Mg2ScCr3S8 (#166)
functional: DFT (r2SCAN)
modulus of rigidity: 33 GPa
elastic modulus (E): 87 GPa

LiHgVO4 (#63)
functional: r2SCAN+U
modulus of rigidity: 22 GPa
elastic modulus (E): 59 GPa

NiIr3O6 (#10)
functional: DFT (r2SCAN)
modulus of rigidity: 88 GPa
elastic modulus (E): 235 GPa

2H-BaNiO3 (#194)
functional: DFT (r2SCAN)
modulus of rigidity: 29 GPa
elastic modulus (E): 80 GPa

V3GeC (#63)
functional: DFT (r2SCAN)
modulus of rigidity: 106 GPa
elastic modulus (E): 272 GPa

RbScO2 (#166)
functional: DFT (r2SCAN)
modulus of rigidity: 65 GPa
elastic modulus (E): 163 GPa

Sc2ZrCo (Pnma)
functional: DFT (r2SCAN)
modulus of rigidity: 31 GPa
elastic modulus (E): 83 GPa

Li2ZrCl6 (P-31m)
functional: DFT (r2SCAN)
modulus of rigidity: 19 GPa
elastic modulus (E): 47 GPa

Ti5Se8 (#12)
functional: r2SCAN+rVV10
modulus of rigidity: 43 GPa
elastic modulus (E): 106 GPa

AgAlSiSe4 (#82)
functional: r2SCAN+rVV10
modulus of rigidity: 17 GPa
elastic modulus (E): 44 GPa

Zn3TeSe2 (Cc)
functional: r2SCAN+rVV10
modulus of rigidity: 28 GPa
elastic modulus (E): 73 GPa

Dy3GaTe2 (#12)
functional: DFT (r2SCAN)
modulus of rigidity: 36 GPa
elastic modulus (E): 90 GPa

rock-salt YP
functional: r2SCAN+rVV10
modulus of rigidity: 65 GPa
elastic modulus (E): 159 GPa

Ti2ZnGe3 (#38)
functional: DFT (r2SCAN)
modulus of rigidity: 76 GPa
elastic modulus (E): 187 GPa

RbRhP (#129)
functional: DFT (r2SCAN)
modulus of rigidity: 12 GPa
elastic modulus (E): 31 GPa

pyrochlore La2Hf2O7 (Fd-3m)
functional: DFT (LDA)
modulus of rigidity: 97 GPa
elastic modulus (E): 248 GPa

Ba2CdTe3 (#62)
functional: r2SCAN+rVV10
modulus of rigidity: 17 GPa
elastic modulus (E): 45 GPa

ilmenite-type MgSnO3 (#148)
functional: r2SCAN+rVV10
modulus of rigidity: 86 GPa
elastic modulus (E): 220 GPa

V6CoNi (Pm-3)
functional: DFT (r2SCAN)
modulus of rigidity: 110 GPa
elastic modulus (E): 283 GPa

In2AlAs3 (#119)
functional: DFT (r2SCAN)
modulus of rigidity: 33 GPa
elastic modulus (E): 85 GPa

La5Sn2Bi2 (Cmce)
functional: DFT (r2SCAN)
modulus of rigidity: 23 GPa
elastic modulus (E): 59 GPa

Sc2O2Se (#194)
functional: DFT (r2SCAN)
modulus of rigidity: 72 GPa
elastic modulus (E): 183 GPa

Rh4Zn3Ge (#123)
functional: DFT (r2SCAN)
modulus of rigidity: 91 GPa
elastic modulus (E): 237 GPa

CuCdMn2O6 (#12)
functional: r2SCAN+U
modulus of rigidity: 53 GPa
elastic modulus (E): 137 GPa